Calculated properties

Crystal  Symmetry  Case  Theory  Small-strain shear modulus [GPa]
WC (tungsten carbide)  #187  WC-type, (10-10)[0001] shear, other stress components relaxed  r²SCAN  318